First-principles data

crystal & space group & method & remark & result & experiment \\
\hline
Ge1 Hf1 O4 & Pmn21 & MACE-MPA-0+D3(BJ) (machine-learned potential) & - & arithmetic mean of the Voigt and Reuss shear moduli 102.5 GPa; aggregate Young's modulus Y (VRH) 263.7 GPa; Hill-averaged Poisson ratio 0.286; polycrystalline longitudinal sound velocity 6.572 km s⁻¹; polycrystalline transverse sound velocity 3.600 km s⁻¹; elastic-constant Debye temperature T_D 537.0 K & - \\
Ga8 S7 Se1 & P3m1 & PET-OMAD-S+D3(BJ) (machine-learned potential) & - & arithmetic mean of the Voigt and Reuss shear moduli 26.29 GPa; aggregate Young's modulus Y (VRH) 65.40 GPa; second-order elastic constant C11 120.3 GPa; second-order elastic constant C12 29.88 GPa; second-order elastic constant C13 12.30 GPa; second-order elastic constant C33 60.46 GPa & - \\
LiAu2H6 & P321 & PET-OMat-S (machine-learned potential) & - & arithmetic mean of the Voigt and Reuss shear moduli 25.53 GPa; aggregate Young's modulus Y (VRH) 65.31 GPa; second-order elastic constant C11 78.13 GPa; second-order elastic constant C12 35.87 GPa; second-order elastic constant C13 29.25 GPa; second-order elastic constant C33 99.10 GPa & - \\
O4 Si1 Ti1 & Cmmm & MACE-MPA-0+D3(BJ) (machine-learned potential) & - & arithmetic mean of the Voigt and Reuss shear moduli 158.1 GPa; aggregate Young's modulus Y (VRH) 395.0 GPa; Hill-averaged Poisson ratio 0.249; polycrystalline longitudinal sound velocity 10.54 km s⁻¹; polycrystalline transverse sound velocity 6.094 km s⁻¹; elastic-constant Debye temperature T_D 964.8 K & - \\
Cd1 Hg1 Se2 & P3m1 & PBEsol & doubtful & arithmetic mean of the Voigt and Reuss shear moduli 13.53 GPa; aggregate Young's modulus Y (VRH) 37.35 GPa; second-order elastic constant C11 70.87 GPa; second-order elastic constant C12 46.70 GPa; second-order elastic constant C13 37.37 GPa; second-order elastic constant C33 81.98 GPa & - \\
Al3 In2 P1 Sb4 & R3m & PET-OMat-S (machine-learned potential) & - & arithmetic mean of the Voigt and Reuss shear moduli 22.89 GPa; aggregate Young's modulus Y (VRH) 58.92 GPa; second-order elastic constant C11 78.52 GPa; second-order elastic constant C12 30.76 GPa; second-order elastic constant C13 26.01 GPa; second-order elastic constant C33 92.53 GPa & - \\
Mg2Mn2N & P4/mmm & PET-OMat-S (machine-learned potential) & not the ground state & arithmetic mean of the Voigt and Reuss shear moduli 47.38 GPa; aggregate Young's modulus Y (VRH) 114.3 GPa; second-order elastic constant C11 132.2 GPa; second-order elastic constant C12 19.23 GPa; second-order elastic constant C13 39.88 GPa; second-order elastic constant C33 121.6 GPa & - \\
wurtzite AlSb & P63mc & PBEsol & - & arithmetic mean of the Voigt and Reuss shear moduli 28.00 GPa; aggregate Young's modulus Y (VRH) 71.60 GPa; total energy with respect to the I-4m2 structure -159.3 meV per atom & AlSb (F-43m): shear modulus 32.5 GPa (isotropic average), Young's modulus 83 GPa (polycrystal, 298 K) \\
O4 Si1 Sn1 & C2221 & SevenNet-l3i5 (machine-learned potential) & - & arithmetic mean of the Voigt and Reuss shear moduli 15.95 GPa; aggregate Young's modulus Y (VRH) 29.36 GPa; Γ-point frequency of the computational cell's topmost phonon branch 997.1 cm-1 & - \\
Mg1 O2 Zn1 & Pmc21 & SevenNet-l3i5 (machine-learned potential) & - & arithmetic mean of the Voigt and Reuss shear moduli 41.74 GPa; aggregate Young's modulus Y (VRH) 112.2 GPa; Hill-averaged Poisson ratio 0.344; polycrystalline longitudinal sound velocity 6.554 km s⁻¹; polycrystalline transverse sound velocity 3.192 km s⁻¹; elastic-constant Debye temperature T_D 462.1 K & - \\
Ni1 W3 & Fm-3m & SevenNet-0 (machine-learned potential) & - & arithmetic mean of the Voigt and Reuss shear moduli 42.99 GPa; aggregate Young's modulus Y (VRH) 122.9 GPa; second-order elastic constant C11 303.5 GPa; second-order elastic constant C12 281.8 GPa; second-order elastic constant C44 97.24 GPa; Hill-averaged Poisson ratio 0.429 & - \\
In2AlPAs2 & I-4m2 & PET-MAD-S 1.6 (machine-learned potential) & - & arithmetic mean of the Voigt and Reuss shear moduli 31.09 GPa; aggregate Young's modulus Y (VRH) 80.24 GPa; second-order elastic constant C11 111.7 GPa; second-order elastic constant C12 29.08 GPa; second-order elastic constant C13 50.70 GPa; second-order elastic constant C33 90.50 GPa & - \\